Simulation summary

When MgTi3N [Pm-3m, cubic] is calculated with mBEEF, the density of states within about 0.2 eV of the Fermi level is 0.589 states/eV per atom. We ran PBEsol+D3 on Lu2AsBi [R-3m, rhombohedral] (+2.4% biaxial strain in the (0001) plane) and found that its density of states within about 0.2 eV of the Fermi level is 0.165 states/eV per atom and its mean Fermi velocity is 6.837 10⁵ m/s. We ran HSE06 hybrid DFT on RhPt3Zn4 [P4/mmm] (+4.5% shear strain between [100] and [001]) and found that its density of states within about 0.2 eV of the Fermi level is 0.136 states/eV per atom, its energy relative to the unstrained cell is 9.824 meV/atom and its shear stress is 4.898 GPa. We ran DFT (PBEsol) on NbPt [Pmma] (-0.8% uniaxial strain along [001]) and found that its density of states within about 0.2 eV of the Fermi level is 0.825 states/eV per atom, its mean Fermi velocity is 4.194 10⁵ m/s, its energy relative to the unstrained cell is 1.063 meV/atom and its uniaxial stress, positive in tension is -2.778 GPa. When Hf2MoTiN2 [Amm2, orthorhombic] is calculated with DFT-LDA, the density of states within about 0.2 eV of the Fermi level is 0.544 states/eV per atom. We ran rSCAN on TiTa2Mo [Fm-3m] (on the lattice of TiV2Mo) and found that its density of states within about 0.2 eV of the Fermi level is 1.173 states/eV per atom and its mean Fermi velocity is 5.530 10⁵ m/s. When ScHfS [P4/nmm, tetragonal] is calculated with SOGGA11, the density of states within about 0.2 eV of the Fermi level is 0.533 states/eV per atom. We ran vdW-DF2 on RePd2PtO6 [Cmmm, orthorhombic] and found that its density of states within about 0.2 eV of the Fermi level is 0.729 states/eV per atom. We ran r2SCAN meta-GGA on B5N2As3 [R3m, rhombohedral] (at 3 GPa) and found that its density of states within about 0.2 eV of the Fermi level is 0.031 states/eV per atom. When NbVFe [Imma] is calculated with r2SCAN meta-GGA, the density of states within about 0.2 eV of the Fermi level is 1.115 states/eV per atom. When 1T-PtTe2 (+1% uniaxial strain along [11-20], other dimensions held) is calculated with DFT-LDA, the density of states within about 0.2 eV of the Fermi level is 0.425 states/eV per atom, the mean Fermi velocity is 5.972 10⁵ m/s, the energy relative to the unstrained cell is 1.181 meV/atom and the uniaxial stress, positive in tension is 1.560 GPa. When Mn2CoSn [F-43m, cubic] (-1.2% uniaxial strain along [111]) is calculated with optB88-vdW, the density of states within about 0.2 eV of the Fermi level is 1.409 states/eV per atom, the mean Fermi velocity is 1.980 10⁵ m/s, the spin polarisation near the Fermi level is -57.78 % and the largest spin moment on one atom is 3.115 μB. We ran HSE12s on HfPd [P2_1/m, monoclinic] and found that its density of states within about 0.2 eV of the Fermi level is 0.514 states/eV per atom and its mean Fermi velocity is 3.783 10⁵ m/s. When W2CoCu [Pmm2, orthorhombic] is calculated with HSE06 hybrid DFT, the density of states within about 0.2 eV of the Fermi level is 0.519 states/eV per atom and the mean Fermi velocity is 4.900 10⁵ m/s. When LaYCuZn [P4mm, tetragonal] (on the lattice of LaYAuZn) is calculated with N12, the density of states within about 0.2 eV of the Fermi level is 1.018 states/eV per atom and the mean Fermi velocity is 2.798 10⁵ m/s. We ran r2SCAN meta-GGA on ScAu5Si [P4/mmm, tetragonal] and found that its density of states within about 0.2 eV of the Fermi level is 0.451 states/eV per atom.